Computed values

Crystal; Symmetry; System; Method; Remark; Result
CaIn2As2; R-3m, rhombohedral; hole transport; HSE06 with spin–orbit coupling; -; "S (300 K, doping 1e+18 cm⁻³) 312 μV K⁻¹; S (300 K, doping 1e+19 cm⁻³) 137 μV K⁻¹; S (300 K, doping 1e+20 cm⁻³) 39 μV K⁻¹"
Sr2InTaO6; C2/m, monoclinic; hole transport; HSE06 with spin–orbit coupling; -; "S (300 K, doping 1e+18 cm⁻³) 735 μV K⁻¹; S (300 K, doping 1e+19 cm⁻³) 538 μV K⁻¹; S (300 K, doping 1e+20 cm⁻³) 343 μV K⁻¹; S (300 K, doping 1e+21 cm⁻³) 166 μV K⁻¹"
LiCdBO3; P-1; holes; r2SCAN with spin–orbit coupling; -; "S (300 K, doping 1e+18 cm⁻³) 770 μV K⁻¹; S (300 K, doping 1e+19 cm⁻³) 571 μV K⁻¹; S (300 K, doping 1e+20 cm⁻³) 375 μV K⁻¹; S (300 K, doping 1e+21 cm⁻³) 187 μV K⁻¹"
3R-zirconium(II) chloride; R3m, rhombohedral; CB electrons; HSE06 with spin–orbit coupling; -; "S (300 K, doping 1e+18 cm⁻³) -606 μV K⁻¹; S (300 K, doping 1e+19 cm⁻³) -409 μV K⁻¹; S (300 K, doping 1e+20 cm⁻³) -222 μV K⁻¹; S (300 K, doping 1e+21 cm⁻³) -76 μV K⁻¹"
SnO(SO4); C2/c, monoclinic; hole transport; r2SCAN with spin–orbit coupling; The holes are so heavy that they may hop rather than move in bands, which the calculation assumes; "S (300 K, doping 1e+18 cm⁻³) 789 μV K⁻¹; S (300 K, doping 1e+19 cm⁻³) 590 μV K⁻¹; S (300 K, doping 1e+20 cm⁻³) 392 μV K⁻¹; S (300 K, doping 1e+21 cm⁻³) 191 μV K⁻¹"
KSe3; C2, monoclinic; CB electrons; r2SCAN with spin–orbit coupling; The undoped crystal's own electrons and holes change the coefficient by 10 μV/K or more up to 10¹⁸ per cm³ at 600 K and up to 10¹⁹ at 900 K, and the second set's often at heavier doping and lower temperature too. Those values hang on the gap, and on giving electrons and holes the same relaxation time. r2SCAN usually makes a gap too narrow. HSE06 gives these bands a gap of 1.12 eV; "S (300 K, doping 1e+18 cm⁻³) -489 μV K⁻¹; S (300 K, doping 1e+19 cm⁻³) -300 μV K⁻¹; S (300 K, doping 1e+20 cm⁻³) -154 μV K⁻¹; S (300 K, doping 1e+21 cm⁻³) -50 μV K⁻¹"
ordered In0.5Al0.5Sb; R3m, rhombohedral; CB electrons; HSE06 with spin–orbit coupling; -; "S (300 K, doping 1e+18 cm⁻³) -263 μV K⁻¹; S (300 K, doping 1e+19 cm⁻³) -172 μV K⁻¹; S (300 K, doping 1e+20 cm⁻³) -81 μV K⁻¹"
BaZrV2O8; P-3m1, trigonal; CB electrons; r2SCAN with spin–orbit coupling; -; "S (300 K, doping 1e+18 cm⁻³) -582 μV K⁻¹; S (300 K, doping 1e+19 cm⁻³) -386 μV K⁻¹; S (300 K, doping 1e+20 cm⁻³) -205 μV K⁻¹; S (300 K, doping 1e+21 cm⁻³) -72 μV K⁻¹"
CdZn2Te3; Cc, monoclinic; hole transport; r2SCAN with spin–orbit coupling; -; "S (300 K, doping 1e+18 cm⁻³) 462 μV K⁻¹; S (300 K, doping 1e+19 cm⁻³) 268 μV K⁻¹; S (300 K, doping 1e+20 cm⁻³) 103 μV K⁻¹; S (300 K, doping 1e+21 cm⁻³) 30 μV K⁻¹"
Ba2SnSbAs; P21/m, monoclinic; CB electrons; HSE06 with spin–orbit coupling; -; "S (300 K, doping 1e+18 cm⁻³) -336 μV K⁻¹; S (300 K, doping 1e+19 cm⁻³) -156 μV K⁻¹; S (300 K, doping 1e+20 cm⁻³) -47 μV K⁻¹"
CuMg2GaS4; I-42m, tetragonal; CB electrons; r2SCAN with spin–orbit coupling; -; "S (300 K, doping 1e+18 cm⁻³) -315 μV K⁻¹; S (300 K, doping 1e+19 cm⁻³) -138 μV K⁻¹; S (300 K, doping 1e+20 cm⁻³) -38 μV K⁻¹"
TaSbO5; C2/c, monoclinic; hole transport; r2SCAN with spin–orbit coupling; -; "S (300 K, doping 1e+18 cm⁻³) 585 μV K⁻¹; S (300 K, doping 1e+19 cm⁻³) 387 μV K⁻¹; S (300 K, doping 1e+20 cm⁻³) 199 μV K⁻¹; S (300 K, doping 1e+21 cm⁻³) 67 μV K⁻¹"